compound	symmetry	case	functional	remark	result
amorphous SiO₂ with 1.4 free OH per nm²	-	ligand transfer O* + COCl2 → O-COCl* + Cl*, which hands Cl to a top Si atom (originally bonded to 4 O), 1.45 nm² surface cell	rev-vdW-DF2//r2SCAN+rVV10	not checked against measurements; one patch of a glass that a learned potential made; the site is in a strained three-membered ring; the surface is metastable, as it has a lower form	barrier height measured from the adsorbed state 1.54 eV; transition-state energy vs. reactants at infinite separation 1.07 eV; activation energy of the reverse reaction 2.24 eV; overall activation energy, taken as the largest climb from any state to a later one 1.54 eV
Mo₃Si	Pm-3n	Ge diffusion via vacancies, replacing molybdenum, with a molybdenum-site vacancy as its partner	RPBE on r2SCAN geometries	not checked against measurements	impurity–vacancy binding energy (positive if attractive) 0.54 eV
the reaction Ru(Me-amd)(CO)* → Ru(CO)* + Me-amd* on Al/Ru-terminated RuAl(110)	-	Me-amd: N,N'-dimethylacetamidinate	harmonic transition-state theory on optB88-vdW//rev-vdW-DF2	the same calculation in rev-vdW-DF2 missed its lab check on barriers	log10 of the forward rate constant in s⁻¹ at 200 °C 6.2; log10 of the forward rate constant in s⁻¹ at 300 °C 7.4; log10 of the forward rate constant in s⁻¹ at 400 °C 8.2; log10(k_rev/s⁻¹) at 300 °C, per site at unit coverages 11.0
NiSi	Pnma	I interstitial defect, I replaces Si, displaced Si sits on a Ni site, displaced Ni goes off-lattice (lowest-energy site), 5 Ni/3 Si neighbours	r²SCAN	-	QTAIM atomic charge q(I) -0.08 e; V_Bader(I) 20.3 Å³
N_ad on the Si-terminated NbSi₂(10-12) slab already carrying 3.9 Cl adatoms per nm²	-	surface cell area 1.53 nm²	r2SCAN+rVV10//rev-vdW-DF2	the same calculation in rev-vdW-DF2 missed its lab check on clean surfaces; the surface itself rearranges	change in adsorption energy relative to the clean surface (positive = weaker binding) -0.22 eV
bixbyite Y₂O₃	-	Cu replacing Y, charge +2, spin 1, on the Y site with 6 O at a mean 2.28 Å, about C1 symmetry, nucleus: O with 1 Cu at 1.90 Å and 3 Y at 2.30 to 2.51 Å, 2.94 Å from the atom with the most spin	HSE06	a lower, rearranged state exists	a_iso(¹⁷O) -2.78 MHz; axial component of the ¹⁷O hyperfine tensor, (A∥ − A_iso)/2 -3.15 MHz; e²qQ/h for ¹⁷O -7.06 MHz; ηQ 0.31; spin density integrated over the atom's Voronoi cell 0.034 electrons; l = 0 projected spin population in the atom's PAW sphere 0.001 electrons
gaseous Nb(iPr)F4⁺	-	doublet, cation of: tetrafluoro(isopropyl)niobium	ωB97X-D3(BJ)	-	zero-point energy 2.750 eV
oxygen vacancy near the a-SiO₂/β-Ga₂O₃(-201) interface	-	6.1 Å into the β-Ga2O3 from interface 1, total charge 0, reaction: the O vacancy + H2 → 2 H on its cations	RPBE	one path at one site in one model; the H2 is bound to the site; not checked against measurements	transition-state energy relative to the isolated neutral site and gas-phase H₂ 2.30 eV; energy of the reaction-path end point relative to the neutral site and H₂ at infinite separation 1.13 eV
amorphous Al₂O₃/amorphous InGaZn₄O₇ heterostructure	-	O atom (bonded to 1 Zn at 2.04 Å and 2 In at 2.11 to 2.16 Å; 2.8 Å from the defect's centre; 2.6 Å into the amorphous InGaZn4O7 from the interface) at interstitial O (charge -2; 2.2 Å into the amorphous InGaZn4O7 from the interface) in a stack	HSE06	one small model of the interface; includes a wider rearrangement of the stack	q_O (IAO, ground state) -1.00 e
gaseous Ti(MeCp)Br3	-	name: tribromo(methylcyclopentadienyl)titanium	G0W0@ωB97X-D3(BJ)//ωB97X-D3(BJ)	not checked against measurements	binding energy of occupied level 19 counted down from the HOMO, degenerate levels counted once 23.3 eV; binding energy of occupied level 20 counted down from the HOMO, degenerate levels counted once 23.3 eV; binding energy of occupied level 21 counted down from the HOMO, degenerate levels counted once 23.5 eV; binding energy of occupied level 22 counted down from the HOMO, degenerate levels counted once 24.7 eV; binding energy of occupied level 23 counted down from the HOMO, degenerate levels counted once 28.1 eV
gas-phase ligand-exchange reaction HfF₄ + SnCl₄ → HfClF₃ + SnCl₃F	-	-	ωB97X-D3(BJ)	-	singlet TS entropy with respect to the isolated reactants (step 1 of 2, 298 K, 1 bar) -157.3 J/(mol K); ZPE(TS) − ΣZPE(separated reactants) for step 1 of 2 on the singlet path 2.8 kJ mol⁻¹
polar o-Hf₀.₅Zr₀.₅O₂ with 12.5% of the cations replaced by Ho and 3.12% of the O sites left vacant as compensation	-	stress-free, one Hf₁₄Zr₁₄Ho₄O₆₂ SQS, monodomain, 1 = long axis, 3 = polarization direction with fluorite as the nonpolar reference	LDA	not checked against measurements	C11 353 GPa; C22 393 GPa; C33 395 GPa; C23 143 GPa; C13 134 GPa; C12 161 GPa
Hf-O bond breaking by HF(aq) plus H₃O⁺(aq) in HfO₂ modeled as a Hf(OH)F₂-OHf(OH)₃ cluster	-	reactants plus 3 explicit H2O, preformed etchant complex conc. 1 M, incoming group attaches to the metal first	ωB97M-V/SMD//B3LYP-D4	this method missed its lab check; the metal has fewer neighbors than in many solids, so may react far more easily than its film; the metal may hold too few waters; ωB97M-V's barriers on metals are below measured ones; forms with a further bridge, which can be much lower, were left out	effective activation Gibbs energy at 25 °C (maximum rise above the lowest preceding minimum, reactants included) 56.8 kJ mol⁻¹; log₁₀(k_TST/s⁻¹) per bond (25 °C, [preassociated etchant] = 1 M) 2.8
Ti diffusion along the Σ13 (31-40)[0001] symmetric tilt grain boundary in hcp Ru	-	-	RPBE	the same calculation in r2SCAN missed its lab check	segregation energy, E_seg, with respect to the most stable bulk site in Ru (negative for attraction) -0.79 eV
rearranged form of bare β-Si3N4(0001)	-	one impact of a neutral 50 eV Ar atom, incident at 55° from the normal, on a line that passes 0.82 Å from N 0.5 Å below the top and 1.53 Å from Si 1.9 Å below the top, slab at 0 K	RPBE on r2SCAN geometries	not checked against measurements; one trajectory, not a mean	net energy change of the relaxed slab plus any departed species at rest, relative to the pristine slab and the free projectile 5.00 eV
hydroxyl-terminated α-Al₂O₃(0001) at a bridging OH coverage of 15.3 nm⁻²	-	Ir atom (in a molecule with no bond to the surface; bonded to 6 O) of intact adsorbed Ir(acac)3, adsorbed at an areal density of 0.73/nm²	HSE06 ΔSCF on r2SCAN+rVV10 geometries	its lab check passed, but had no case like this; its calibration, in a metal, may not carry over; less sure for a transition metal in a compound	binding energy Eb of the iridium 4f7/2 level with respect to the vacuum level of the surface without adsorbates (calibrated to one measured line) 66.83 eV